Simulation summary

Within DFT (r2SCAN), Mg4BiSbAs2O12 (Amm2) (remark: doubtful: the cell and its end members may not have kept one structure) is found to have a mixing enthalpy with respect to Cmcm Mg2BiAsO6 and Cmcm Mg2SbAsO6 of -2.212 meV per atom.